compound & symmetry & system & method & remark & result \\
\hline
gas-phase dissociative ionization e⁻ + AlCl2(NEt2) → AlCl2⁺ + NEt2 + 2 e⁻ & - & - & r²SCAN-D4//ωB97X-D3(BJ) & not checked against measurements & 0 K thermochemical threshold energy 11.60 eV \\
adlayer of NH on the Si termination of C54-structured TiSi$_{2}$(111) & - & slab cell with a surface area of 1.36 nm² & r²SCAN+rVV10//rev-vdW-DF2 & not checked against measurements & E$_{form}$ per adsorbate (mean, 0.7 nm⁻², reference states NH$_{3}$(g), H$_{2}$(g)) -0.44 eV \\
aqueous conversion of [Ni(NO3)3(H2O)3]⁻ (octahedral, triplet, ligand bound by 3 O) to [Ni(NO3)3(H2O)]⁻ (octahedral, triplet, ligand bound by 5 O) & - & balanced by liquid water; ligand, in any protonation state: nitrate & LC-ωPBE-D3(BJ)/SMD//B3LYP-D4 with no outer waters & not checked against measurements & standard Gibbs free energy change at 25 °C 2.5 kJ mol⁻¹ \\
P-3m1 Pt2Al3(01-12) under a thin melt-quenched SiO2 layer & - & layer coverage 40 nm⁻², mean over 2 configurations, surface supercell area 151 Å² & PBEsol + Boltzmann transport & the same calculation in r2SCAN missed its lab check on pure metals; a learned potential made the layer & degree of diffuse electron scattering, 1 - p (0 when purely specular) 0.881; direction-averaged (ρ − ρ$_{bulk}$)·d per surface of a thick film 25.17 μΩ cm nm; resistivity size-effect coefficient per surface, Δρ × t, thick-film limit, transport along [2$\bar{1}$$\bar{1}$0] 20.71 μΩ cm nm; resistivity size-effect coefficient per surface, Δρ × t, thick-film limit, transport along [01$\bar{1}$$\bar{1}$] 29.62 μΩ cm nm \\
H-terminated Ge(100)-(2×1) (one H per dimer atom) & - & etch step (*Ge)2(*GeH)GeH + H2O(g) + NH3(g) → (*Ge)2(*GeH)Ge(OH) + H2(g) + NH3(g) (H2O replacing H, with NH3 as the proton's relay), A$_{cell}$ = 1.28 nm² & r²SCAN+rVV10 & its k-points omit Γ, so the gap may be too wide & E$_{LUMO}$ − E$_{vac}$ of the slab (after the step, any gaseous product desorbed) -3.56 eV \\
thermal ALD cycle RhH(PF$_{3}$)$_{4}$/purge/O$_{2}$/purge/NH$_{3}$/purge for Rh growth on Rh(111) & - & doses: 10 Pa for 2 s then 100 Pa for 10 s then 100 Pa for 10 s, with 5 s purges & a mean-field microkinetic model on RPBE//rev-vdW-DF2 (worse than guessing on published processes) & this model missed its lab check; no growth of Rh, with solid RhO2 favoured; that may be false, as this functional puts deposition too far uphill & net Rh atom uptake per ALD cycle at 100 °C 0.00 atoms/nm²; net Rh atom uptake per ALD cycle at 200 °C 0.00 atoms/nm²; net Rh atom uptake per ALD cycle at 300 °C 0.00 atoms/nm² \\
ring opening of adsorbed cyclo[CH(O)CHCHCHCH] to CHCHCHCHCHO* on Ir(111) & - & - & optB88-vdW//rev-vdW-DF2 & the same calculation in rev-vdW-DF2 missed its lab check & activation energy from the adsorbed reactant 0.77 eV \\
aqueous species Ce(SO$_{4}$)(H$_{2}$O)$_{7}$⁺ & - & dodecahedral, doublet, ligand bound by 1 sulfuryl O; ligand, in any protonation state: sulfate & ωB97M-V/SMD//B3LYP-D4 with no outer waters & - & IAO partial charge of Ce 1.50 e; intrinsic atomic orbital (IAO) charge of the SO$_{4}$ ligand -1.52 e; IAO charge per coordinated H2O (avg.) 0.15 e; q$_{IAO}$(most positive H) 0.430 e; Ce atomic spin density 1.01 \\
the aqueous conversion of [TiF(H2O)5]³⁺ (octahedral, singlet) to [TiF(H2O)6]³⁺ (pentagonal bipyramidal, singlet) & - & balanced by liquid water & LC-ωPBE-D3(BJ)/SMD//B3LYP-D4 with no outer waters & not checked against measurements & standard Gibbs free energy change at 25 °C 15.5 kJ mol⁻¹ \\
amorphous In-Zn mixed oxide with a molar In-to-Zn ratio of 5:1 & - & O atom (neighbours Zn at 2.07 Å (which has 5 O), In at 2.10 Å (4 O), In at 2.21 Å (5 O), In at 2.22 Å (5 O); 3.75 Å from the defect) at interstitial H (charge -1; as H on metal; nearest metals In at 1.9 Å, In at 1.9 Å, Zn at 2.8 Å, Zn at 2.9 Å and In at 3.1 Å) & HSE06 ΔSCF on r²SCAN geometries & not checked against measurements; a learned potential made the glass; usually not the lowest form at this charge; includes a lasting rearrangement of the glass; without the cell's charged background, about 0.2 eV higher per unit of positive charge & O 1s core-level binding energy shift relative to the O average in the defect-free film -0.25 eV \\
MnP-type nickel monosilicide & Pnma & Ge–vacancy pair moving on the Ni sublattice, path: the lowest for long-range travel along one line & DFT (r2SCAN) & a rival form or path lies close; not checked against measurements & lowest principal value of the elastic dipole difference, saddle point minus orientation-averaged ground state (positive = expansive) 2.0 eV; intermediate principal value of the saddle-point elastic dipole tensor relative to the orientation-averaged ground state (positive = expansive) 8.6 eV; largest principal value of the saddle-point elastic dipole tensor relative to the orientationally averaged ground-state dipole tensor (positive for lattice expansion) 13.9 eV \\
Ti in place of one Mo atom 4.0 Å below the stepped Mo(321) surface & - & - & BEEF-vdW on rescaled rev-vdW-DF2 geometries & the same calculation in rev-vdW-DF2 missed its lab check on pure metals & substitutional formation energy E$_{form}$ (Ti supplied by solid titanium, Mo removed to solid molybdenum) -0.82 eV \\
anatase-type TiO$_{2}$ with 1 Zn on the Ti sublattice and 1 Zn in interstitial positions per 8 formula units & - & space group P1, fully optimized lattice, most stable atomic arrangement found & HSE06 on r²SCAN+rVV10 geometries & not checked against measurements & calculated band gap E$_{g}$ 3.60 eV \\
gaseous BBrI2 & - & name: bromodiiodoborane & ωB97M-V without VV10//ωB97X-D3(BJ) & not checked against measurements & rotationally averaged electronic polarisability in the static limit 15.6 Å^3 \\
cyclo[CH(Si)CHCHCHCH] adsorbed on Si-terminated ZrSi2(021) (axes c < a < b) & - & - & rev-vdW-DF2 & this method missed its lab check & E$_{f}$ [SiH$_{4}$(g)/CH$_{4}$(g)/H$_{2}$(g) reference] 4.77 eV \\
Gd-doped polar orthorhombic HfO$_{2}$ (Pca2₁) with Gd on 6.25% of cation sites and charge-compensating vacancies on 1.56% of O sites & - & (111) growth plane, -2% biaxial strain, disorder represented by a single quasi-random Hf$_{30}$Gd$_{2}$O$_{63}$ supercell & r²SCAN+rVV10 & - & mass density 10.551 g/cm3; effective polar phonon wavenumber 315 1/cm \\